Computed values

According to DFT (r2SCAN), monoclinic sodium antimony disulfide (initial space group C2/c) has a shortest distance from Na to another atom of 2.915 Å.